DFT results

* next NH adsorbed on the (321) face of molybdenum with an existing adlayer of 14.4 NH/nm², 1.11 nm² cell: rev-vdW-DF2 (remark: the search may have missed a lower arrangement of the layer) d<sub>min</sub>(N–Mo), adsorbate N to surface Mo 1.97 Å, N–H bond length in the adsorbate 1.03 Å
* C-type yttrium(III) oxide, V<sub>Y</sub>–N<sub>O</sub> pair, charge +1, spin 1/2, on the Y site with 6 O at a mean 2.28 Å, about C1 symmetry, nucleus: Y with 6 O at 2.16 to 2.80 Å, 3.72 Å from the atom with the most spin: PBEsol on HSE06 geometries (remark: the isotropic part lacks core polarization) A<sub>iso</sub>(⁸⁹Y) -1.34 MHz, A<sub>dip</sub>(⁸⁹Y) (A∥ = A<sub>iso</sub> + 2A_dip) -0.28 MHz
* 2H-aluminum nitride, V<sub>N</sub>–Ge<sub>Al</sub> pair, net spin 1 μB at charge -1 and 0 μB at charge -2, in a metastable form at charge -2: DD-r²SCAN (remark: one charge is never the lowest (negative U)) configuration-coordinate difference ΔQ between the q = -1 and q = -2 equilibrium geometries 3.38 amu^½ Å, max. atomic displacement, -1/-2 0.30 Å
* tetragonal titanium aluminide [P4/mmm], L10 structure, in uniaxial strain normal to (100), lateral lattice held: r2SCAN meta-GGA (remark: run without spin, though a magnetic state lies lower at the highest stress) length of the most stretched Ti–Ti bond at 15% tensile strain 3.029 Å, length of the most stretched Ti–Ti bond at 18% tensile strain 3.074 Å
* otherwise H-covered Ge(110), band of the Ge-H stretch of GeH bonded to three Ge (one mode per cell) beside the reacting site before the step PH3(g) → PH2* + H* (at two bonded surface atoms (bare Ge and bare Ge)), 1.4 nm² cell: DFT (PBEsol) mean bond length ⟨r⟩ of the stretching bonds 1.558 Å
* 2H-tungsten diselenide [P6<sub>3</sub>/mmc], H<sub>i</sub>–Cl<sub>Se</sub> pair, 2H polytype, at the measured lattice, charge -1, Cs symmetry, local vibrational mode: the highest of 3: r2SCAN meta-GGA harmonic frequency shift on replacing the defect's hydrogen with deuterium -403.1 1/cm, harmonic frequency ratio r = ω(H)/ω(D) for deuterium substitution of the defect's hydrogen 1.410
* hydroxylated (101) face of α-cristobalite SiO<sub>2</sub> with 4.9 OH nm⁻² present as single silanols, band of the umbrella of CH3 bonded to Hf (one mode per cell) at the reacting site after the step O-H* + HfCp2Me2 → O-Hf(C5H5)2Me* + CH4, 1.6 nm² cell: DFT (PBEsol) (remark: such values missed their lab check in r2SCAN+rVV10; the product may have lower forms) wave number (harmonic) 1091 1/cm
* ordered Hf<sub>0.5</sub>Zr<sub>0.5</sub>O<sub>2</sub> [Pc], O<sub>i</sub>–Ta<sub>Hf</sub> pair, polar orthorhombic phase, Hf and Zr in alternate (001) planes, charge -2, spin 1/2, about C1 symmetry, nucleus: Hf with 8 O at 2.10 to 2.59 Å, 3.32 Å from the atom with the most spin: r²SCAN on HSE06 geometries (remark: hardly checked against measurements for such a metal; the isotropic part lacks core polarization) isotropic hyperfine coupling constant of ¹⁷⁷Hf -9.69 MHz, ¹⁷⁷Hf dipolar HFC A<sub>dip</sub> (A∥ = A<sub>iso</sub> + 2A_dip) 1.03 MHz
* hydrolysis of the Ta–O bond in the Ta<sub>2</sub>O<sub>5</sub> cluster model TaO(OH)<sub>2</sub>-OTaO(OH)<sub>2</sub> by H2O in aqueous solution, 2 further explicit waters, in pure water, hydrolysis: ωB97M-V/C-PCM//B3LYP-D4 (remark: this method missed its lab check; rough, as its top isn't a saddle; the metal has fewer neighbors than in many solids, so may react far more easily than its film; the metal may hold too few waters; ωB97M-V's barriers on metals are below measured ones; forms with a further bridge, which can be much lower, were left out) Δ‡G at 25 °C (greatest increase from the reactants or any preceding local minimum) 72.0 kJ mol⁻¹, log10 of the Eyring rate constant per bond (s⁻¹) in pure water at 25 °C 0.2
* zincblende boron phosphide, Ag<sub>B</sub>: HSE06 hybrid DFT most positive thermodynamically stable charge state 1 e, lower limit of the stable charge states -1 e
* OH-terminated amorphous Ta<sub>2</sub>O<sub>5</sub> (4.7 OH nm⁻²), etch step HBr(g) → Br (held as an anion, near the surface but with no covalent bond to it) + H (on 1 O) (HBr splitting its H-Br bond, starting over Ta and O), 1.27 nm² cell: rev-vdW-DF2//r²SCAN+rVV10 (remark: not checked against measurements; one patch of a glass that a learned potential made; the surface is metastable, as it has a lower form) reactant adsorption energy (negative if bound) -0.40 eV, reaction energy ΔE<sub>r</sub> (product relative to isolated reactants) -0.91 eV
* first transition state in the aqueous oxidation of the Ge-Ge bond of Ge(OH)2-Ge on an edge of a ten-atom cage cut from germanium and capped with H, as on a (100) face (a cluster model of germanium) by peracetic acid, 3 further explicit waters, etchant at 1 mol/L, multistep oxidation; at this point: Ge-O forms and 2 H transfers: B3LYP-D4/C-PCM distance between the central Ge and the leaving Ge 2.461 Å, magnitude of the imaginary wavenumber 753 1/cm, d(Ge–O) of the forming bond 2.436 Å, ∠(forming bond, bond to LG) 79 deg
* Ga on As's site near the interface of HfO2 on GaAs(110), 5.2 Å into the GaAs from interface 1, the upper (110) face of GaAs against HfO2, at a site bonded to 4 Ga: HSE06 hybrid DFT (remark: one site in one model; its depth differs with its charge) total spin magnetic moment (q = +2) 0.00 μB, length of the shortest bond formed by the Ga atom, with Ga, in the +2 charge state 2.417 Å, intrinsic atomic orbital (IAO) partial charge of Ga in charge state +2 0.07 e
* a single Na adatom on Ir(111): transition-state theory on r²SCAN+rVV10 (remark: this method missed its lab check on barriers; only a scale, as the barrier is under 3 kT) per-path rate constant for hopping in the lowest-barrier direction at 25 °C 5.6e+11 s⁻¹, per-path rate constant for hopping in the lowest-barrier direction at 100 °C 6.5e+11 s⁻¹, per-path rate constant for hopping in the lowest-barrier direction at 250 °C 7.8e+11 s⁻¹, per-path rate constant for hopping in the lowest-barrier direction at 400 °C 8.6e+11 s⁻¹
* gas-phase dissociation Sn(NMe2)⁺ → Sn + NMe2⁺ (rearranged): ωB97M-V//ωB97X-D3(BJ) (remark: not checked against measurements; an atom's spin-orbit lowering may be too small) 0 K dissociation energy 1.91 eV
* cubic rhodium silicide [P2<sub>1</sub>3], B20 structure, in shear on (001) along [100], other stresses relaxed: DFT (PBEsol) (remark: not checked against measurements) critical engineering shear strain at the stress peak 15.8 %
* OH-terminated amorphous HfO<sub>2</sub> (6.7 OH nm⁻²), surface O atom (bonded to 3 Hf, and to B of the adsorbate; 3.6 Å below the adsorbate-free surface's top heavy atom) beside intact adsorbed BH3, coverage 0.84 per nm²: HSE06 ΔSCF on r²SCAN+rVV10 geometries (remark: its lab check passed, but had no case like this; one small patch, and a learned potential made the glass) binding energy E<sub>b</sub> of the oxygen 1s level with respect to the vacuum level of the surface without adsorbates (calibrated to one measured line) 535.83 eV, O 1s BE shift from the substrate signal 1.48 eV
* F ligand loss on Al/Ru-terminated RuAl(110) (Al(N(CH<sub>3</sub>)<sub>2</sub>)F<sub>2</sub>* → Al(N(CH<sub>3</sub>)<sub>2</sub>)F* + F*): RPBE//rev-vdW-DF2 forward barrier E<sub>a</sub>,fwd, referenced to the adsorbed reactant 0.70 eV, TS energy vs. gas-phase reactant -0.39 eV
* single Al adatom at a B-type step on Al(111) with 50% Zn in the edge row, at every other site: r²SCAN+rVV10 (remark: this method missed its lab check on metal adatoms; the added element's arrangement is assumed; one such structure, met by chance) adsorption energy from the isolated gas-phase atom, surface-incorporated or rearranged configuration -3.536 eV
* amorphous phase of In-Ga-Zn-O with 1:2:1 cation stoichiometry, Zn atom (neighbours O at 1.93, 1.93, 2.07, 2.09 and 2.26 Å; nearest metal Ga at 2.93 Å; 2.7 Å from the defect) at interstitial H (charge +1; as a hydroxyl; nearest metals In at 2.6 Å, Zn at 2.7 Å, In at 2.8 Å, Zn at 2.9 Å and In at 3.0 Å): r²SCAN ΔSCF (remark: not checked against measurements; a learned potential made the glass; without the cell's charged background, about 0.2 eV higher per unit of positive charge) Zn 2p core-level shift (CLS) from the mean Zn binding energy in the pristine film -0.11 eV
* monoclinic zirconium oxide [P2<sub>1</sub>/c], Nb<sub>Zr</sub>–C<sub>O</sub> pair, charge -2, spin 1/2, on the O site with 4 Zr at a mean 2.21 Å, about C1 symmetry, nucleus: Zr with 6 O at 2.08 to 2.30 Å and 1 C at 2.15 Å, 3.3 Å from the atom with the most spin: r²SCAN on HSE06 geometries (remark: not checked against measurements; the sign means little, as η is near 1) ⁹¹Zr nuclear quadrupole coupling constant (NQCC) -20.1 MHz
* intergranular diffusion of Cl in fcc Cu along the (321)[-111] symmetric tilt CSL boundary (Σ7): DFT (PBEsol) (remark: the same calculation in r2SCAN missed its lab check) substitutional Cl energy relative to the most stable Cl site there 0.00 eV, relative energy of the substitutional Cl–vacancy pair on Cu sites, referenced to the most stable Cl state there 0.05 eV, relative energy of the Cl interstitial or interstitialcy, referenced to the most stable Cl state there 0.47 eV
* amorphous SiO<sub>2</sub> with one added Au atom, charge +2, Fermi level at mid-gap, mean over cells' lowest sites: r2SCAN meta-GGA (remark: not checked against measurements; a learned potential made the glass) solution energy relative to bulk Au 6.92 eV, E<sub>sol</sub> vs. isolated Au atom 3.49 eV
* Zn-Zr codoped zincblende Al<sub>0.75</sub>Sc<sub>0.25</sub>N with 2.08% and 2.08% of the cations replaced, respectively, stress-free, one quasi-random Al34Sc12ZrZnN48 cell: r²SCAN+rVV10 effective coordination number of Zr 4.0, mean bond length of zirconium atoms 2.059 Å, effective coordination number of N 3.8, mean bond length of nitrogen atoms 1.940 Å